Computed values

When the saddle point for H diffusing into ferromagnetic Co(0001) (the most weakly bound atom of an adsorbed layer of 10.5 H atoms/nm² (5 per cell), with the others left on the surface, between its most stable site on the surface and that up to 2.15 Å deep) is calculated with rev-vdW-DF2, the vibrational frequency of H in the fixed host (lower of two modes across the path) is 1687 cm⁻¹ and the vibrational frequency of H in the fixed host (higher of two modes across the path) is 1730 cm⁻¹.